At the scalar-relativistic Hartree-Fock level, an isolated pair of neutral Al and Ba atoms (lowest electronic state found, spin-unrestricted) (remark: unlike r2SCAN's) shows an excess of α over β electrons at an interatomic distance of 0.45 Å of 3, an excess of α over β electrons at an interatomic distance of 0.7 Å of 5, an excess of α over β electrons at an interatomic distance of 1.3 Å of 3, an excess of α over β electrons at an interatomic distance of 2 Å of 3 and an excess of α over β electrons at an interatomic distance of 2.2 Å of 3.

At the scalar-relativistic r2SCAN level, an isolated pair of neutral Ge and Kr atoms (lowest electronic state found, spin-unrestricted) shows an excess of α over β electrons at an interatomic distance of 2 Å of 2, an excess of α over β electrons at an interatomic distance of 2.2 Å of 2, an excess of α over β electrons at an interatomic distance of 2.4 Å of 2, an excess of α over β electrons at an interatomic distance of 2.6 Å of 2 and an excess of α over β electrons at an interatomic distance of 2.8 Å of 2.

At the scalar-relativistic Hartree-Fock level, an isolated Mo⁰–Hg⁰ atom pair (for the lowest-energy unrestricted determinant found) (remark: unlike r2SCAN's) shows an excess of α over β electrons at an interatomic distance of 1.6 Å of 6.

At the scalar-relativistic LDA level, an isolated P⁰–Ru⁰ atom pair (for the lowest-energy unrestricted determinant found) (remark: unlike r2SCAN's) shows an excess of α over β electrons at an interatomic distance of 0.4 Å of 1, an excess of α over β electrons at an interatomic distance of 0.6 Å of 1, an excess of α over β electrons at an interatomic distance of 0.7 Å of 1, an excess of α over β electrons at an interatomic distance of 0.9 Å of 1 and an excess of α over β electrons at an interatomic distance of 2 Å of 1.